DFT results

We ran MACE-MPA-0 (machine-learned potential) on Ta₂Ge₃ (space group C2/m) and found that its bulk modulus is 186 GPa.

We ran revTPSS on Pt₇Cr (space group I4/mmm) and found that its electronic DOS in a window of about ±0.2 eV centered on the Fermi energy is 1.349 states/eV per atom, its spin polarization P close to the Fermi level is 34.56 % and its highest spin moment of any atom is 2.688 μ_B.